{"compound": "VCu3SeS3", "space_group": "#160", "system": "holes", "method": "r2SCAN with spin–orbit coupling", "remark": "The undoped crystal's own electrons and holes change the coefficient by 10 μV/K or more up to 10¹⁸ per cm³ at 900 K, and the second set's often at heavier doping and lower temperature too. Those values hang on the gap, and on giving electrons and holes the same relaxation time. r2SCAN usually makes a gap too narrow. HSE06 gives these bands a gap of 1.88 eV", "maximum power factor per unit relaxation time (PF/τ) for Seebeck magnitudes ≥ 100 μV/K at 300 K [×10¹⁰ W/(m K² s)]": 15}
{"compound": "potassium peroxide (K2O2)", "space_group": "#64", "system": "holes", "method": "r2SCAN with spin–orbit coupling", "remark": "The holes are so heavy that they may hop rather than move in bands, which the calculation assumes", "(S²σ/τ)_max at T = 300 K [×10¹⁰ W/(m K² s)]": 16, "(S²σ/τ)_max at T = 600 K [×10¹⁰ W/(m K² s)]": 17, "(S²σ/τ)_max at T = 900 K [×10¹⁰ W/(m K² s)]": 15}
{"compound": "β-aluminum titanate", "space_group": "#63", "system": "holes", "method": "HSE06 with spin–orbit coupling", "maximum power factor per unit relaxation time (PF/τ) for Seebeck magnitudes ≥ 100 μV/K at 300 K [×10¹⁰ W/(m K² s)]": 4.9}
{"compound": "Al2BaTe2Se2", "space_group": "#66", "system": "conduction electrons", "method": "HSE06 with spin–orbit coupling", "maximum power factor per unit relaxation time (PF/τ) for Seebeck magnitudes ≥ 100 μV/K at 300 K [×10¹⁰ W/(m K² s)]": 2.7, "maximum power factor per unit relaxation time (PF/τ) for Seebeck magnitudes ≥ 100 μV/K at 600 K [×10¹⁰ W/(m K² s)]": 11}
{"compound": "pseudobrookite-type TiSc2O5", "system": "holes", "method": "HSE06 with spin–orbit coupling", "(S²σ/τ)_max at T = 300 K [×10¹⁰ W/(m K² s)]": 12, "(S²σ/τ)_max at T = 600 K [×10¹⁰ W/(m K² s)]": 29, "(S²σ/τ)_max at T = 900 K [×10¹⁰ W/(m K² s)]": 40}
{"compound": "Sc2Sr2O5", "space_group": "#12", "system": "conduction electrons", "method": "r2SCAN with spin–orbit coupling", "(S²σ/τ)_max at T = 300 K [×10¹⁰ W/(m K² s)]": 8.1, "(S²σ/τ)_max at T = 600 K [×10¹⁰ W/(m K² s)]": 28, "(S²σ/τ)_max at T = 900 K [×10¹⁰ W/(m K² s)]": 49}
{"compound": "AlScSe3", "space_group": "#40", "system": "conduction electrons", "method": "r2SCAN with spin–orbit coupling", "(S²σ/τ)_max at T = 300 K [×10¹⁰ W/(m K² s)]": 14, "(S²σ/τ)_max at T = 600 K [×10¹⁰ W/(m K² s)]": 34, "(S²σ/τ)_max at T = 900 K [×10¹⁰ W/(m K² s)]": 44}
{"compound": "TeSe2O6", "space_group": "#14", "system": "conduction electrons", "method": "r2SCAN with spin–orbit coupling", "maximum power factor per unit relaxation time (PF/τ) for Seebeck magnitudes ≥ 100 μV/K at 300 K [×10¹⁰ W/(m K² s)]": 4.9}
{"compound": "Ca5SrS6", "space_group": "#12", "system": "conduction electrons", "method": "r2SCAN with spin–orbit coupling", "(S²σ/τ)_max at T = 300 K [×10¹⁰ W/(m K² s)]": 11, "(S²σ/τ)_max at T = 600 K [×10¹⁰ W/(m K² s)]": 30, "(S²σ/τ)_max at T = 900 K [×10¹⁰ W/(m K² s)]": 50}
{"compound": "RhAgS2", "space_group": "#166", "system": "holes", "method": "HSE06 with spin–orbit coupling", "(S²σ/τ)_max at T = 300 K [×10¹⁰ W/(m K² s)]": 20, "(S²σ/τ)_max at T = 600 K [×10¹⁰ W/(m K² s)]": 46, "(S²σ/τ)_max at T = 900 K [×10¹⁰ W/(m K² s)]": 69}
{"compound": "hexagonal diamond Si", "space_group": "P63/mmc", "system": "electrons", "method": "r2SCAN with spin–orbit coupling", "remark": "The undoped crystal's own electrons and holes change the coefficient by 10 μV/K or more up to 10¹⁸ per cm³ at 600 K and up to 10¹⁹ at 900 K, and the second set's often at heavier doping and lower temperature too. Those values hang on the gap, and on giving electrons and holes the same relaxation time. r2SCAN usually makes a gap too narrow. HSE06 gives these bands a gap of 0.95 eV", "maximum power factor per unit relaxation time (PF/τ) for Seebeck magnitudes ≥ 100 μV/K at 300 K [×10¹⁰ W/(m K² s)]": 17, "maximum power factor per unit relaxation time (PF/τ) for Seebeck magnitudes ≥ 100 μV/K at 600 K [×10¹⁰ W/(m K² s)]": 84}
{"compound": "SrSiN2", "space_group": "P21/c", "system": "electrons", "method": "HSE06 with spin–orbit coupling", "(S²σ/τ)_max at T = 300 K [×10¹⁰ W/(m K² s)]": 5.8, "(S²σ/τ)_max at T = 600 K [×10¹⁰ W/(m K² s)]": 16, "(S²σ/τ)_max at T = 900 K [×10¹⁰ W/(m K² s)]": 28}
{"compound": "CdCu2GeTe3Se", "space_group": "#8", "system": "conduction electrons", "method": "HSE06 with spin–orbit coupling", "(S²σ/τ)_max at T = 300 K [×10¹⁰ W/(m K² s)]": 3.0, "(S²σ/τ)_max at T = 600 K [×10¹⁰ W/(m K² s)]": 10, "(S²σ/τ)_max at T = 900 K [×10¹⁰ W/(m K² s)]": 19}
{"compound": "ZnNa2GeO4", "space_group": "#7", "system": "conduction electrons", "method": "HSE06 with spin–orbit coupling", "(S²σ/τ)_max at T = 300 K [×10¹⁰ W/(m K² s)]": 2.6, "(S²σ/τ)_max at T = 600 K [×10¹⁰ W/(m K² s)]": 7.2, "(S²σ/τ)_max at T = 900 K [×10¹⁰ W/(m K² s)]": 13}
{"compound": "Ga2Ba3N4", "space_group": "#52", "system": "conduction electrons", "method": "HSE06 with spin–orbit coupling", "(S²σ/τ)_max at T = 300 K [×10¹⁰ W/(m K² s)]": 2.6, "(S²σ/τ)_max at T = 600 K [×10¹⁰ W/(m K² s)]": 6.9, "(S²σ/τ)_max at T = 900 K [×10¹⁰ W/(m K² s)]": 12}
{"compound": "La2CaS2F4", "space_group": "#139", "system": "holes", "method": "r2SCAN with spin–orbit coupling", "(S²σ/τ)_max at T = 300 K [×10¹⁰ W/(m K² s)]": 8.4, "(S²σ/τ)_max at T = 600 K [×10¹⁰ W/(m K² s)]": 32, "(S²σ/τ)_max at T = 900 K [×10¹⁰ W/(m K² s)]": 57}
{"compound": "Sr2OI2", "space_group": "#72", "system": "conduction electrons", "method": "HSE06 with spin–orbit coupling", "(S²σ/τ)_max at T = 300 K [×10¹⁰ W/(m K² s)]": 4.2, "(S²σ/τ)_max at T = 600 K [×10¹⁰ W/(m K² s)]": 14, "(S²σ/τ)_max at T = 900 K [×10¹⁰ W/(m K² s)]": 23}
{"compound": "wurtzite zinc sulfide", "system": "conduction electrons", "method": "r2SCAN with spin–orbit coupling", "(S²σ/τ)_max at T = 300 K [×10¹⁰ W/(m K² s)]": 1.8, "(S²σ/τ)_max at T = 600 K [×10¹⁰ W/(m K² s)]": 5.0, "(S²σ/τ)_max at T = 900 K [×10¹⁰ W/(m K² s)]": 8.9}
{"compound": "BaAg2TiSe3S", "space_group": "P1", "system": "electrons", "method": "HSE06 with spin–orbit coupling", "(S²σ/τ)_max at T = 300 K [×10¹⁰ W/(m K² s)]": 7.9, "(S²σ/τ)_max at T = 600 K [×10¹⁰ W/(m K² s)]": 23, "(S²σ/τ)_max at T = 900 K [×10¹⁰ W/(m K² s)]": 30}
{"compound": "praseodymium bromide (PrBr3)", "space_group": "#176", "system": "conduction electrons", "method": "r2SCAN with spin–orbit coupling", "maximum power factor per unit relaxation time (PF/τ) for Seebeck magnitudes ≥ 100 μV/K at 300 K [×10¹⁰ W/(m K² s)]": 4.6}
{"compound": "DyO2H2Cl", "space_group": "#11", "system": "holes", "method": "r2SCAN with spin–orbit coupling", "maximum power factor per unit relaxation time (PF/τ) for Seebeck magnitudes ≥ 100 μV/K at 300 K [×10¹⁰ W/(m K² s)]": 7.8}
{"compound": "strontium lutetium oxide (SrLu2O4)", "space_group": "#63", "system": "conduction electrons", "method": "r2SCAN with spin–orbit coupling", "(S²σ/τ)_max at T = 300 K [×10¹⁰ W/(m K² s)]": 3.9, "(S²σ/τ)_max at T = 600 K [×10¹⁰ W/(m K² s)]": 11, "(S²σ/τ)_max at T = 900 K [×10¹⁰ W/(m K² s)]": 20}
{"compound": "half-Heusler PtScSb", "system": "holes", "method": "HSE06 with spin–orbit coupling", "(S²σ/τ)_max at T = 300 K [×10¹⁰ W/(m K² s)]": 4.9, "(S²σ/τ)_max at T = 600 K [×10¹⁰ W/(m K² s)]": 14, "(S²σ/τ)_max at T = 900 K [×10¹⁰ W/(m K² s)]": 27}
{"compound": "GaLaCaO4", "space_group": "#62", "system": "conduction electrons", "method": "r2SCAN with spin–orbit coupling", "(S²σ/τ)_max at T = 300 K [×10¹⁰ W/(m K² s)]": 2.8, "(S²σ/τ)_max at T = 600 K [×10¹⁰ W/(m K² s)]": 7.9, "(S²σ/τ)_max at T = 900 K [×10¹⁰ W/(m K² s)]": 14}